## beta-Ga2O3 (space group C2/m), Ni on Ga's site, octahedral Ga site, charge -1, 2 unpaired electrons
r2SCAN results
on-site force constant of Ni (softest direction): 11.0 eV/Å²
on-site force constant of Ni (intermediate direction): 15.2 eV/Å²
on-site force constant of Ni (stiffest direction): 15.9 eV/Å²

## zinc-blende GaAs (space group F-43m), interstitial Ni, neutral
r2SCAN results
on-site force constant of Ni (softest direction): 1.3 eV/Å²
on-site force constant of Ni (intermediate direction): 4.5 eV/Å²
on-site force constant of Ni (stiffest direction): 4.5 eV/Å²